{"compound": "TiO2:La (rutile, 2 La_Ti + 1 V_O in 8 f.u.)", "system": "coherent epitaxial (101) film on MoO2, most stable of the arrangements tested, P1 structure", "method": "r²SCAN+rVV10", "remark": "not checked against measurements; the rutile cell is probably only metastable; the rutile cell is partly reconstructed; for one orientation of the dopants; the film keeps a shear from its dopants' order", "in-plane epitaxial strain applied through basal lattice constant a (positive for tension) [%]": -2.82, "in-plane strain imposed via lattice parameter c (positive = tensile) [%]": -9.96}
{"compound": "Al-substituted rutile TiO2 with interstitial hydrogen (8-f.u. supercell, 1 Al_Ti, 1 H_i)", "system": "coherent epitaxial (101) film on RuO2, most stable of the arrangements tested, P1 structure", "method": "DFT (LDA)", "remark": "not checked against measurements; for one orientation of the dopants; the film keeps a shear from its dopants' order", "in-plane epitaxial strain applied through basal lattice constant a (positive for tension) [%]": -2.40, "in-plane strain imposed via lattice parameter c (positive = tensile) [%]": 5.62}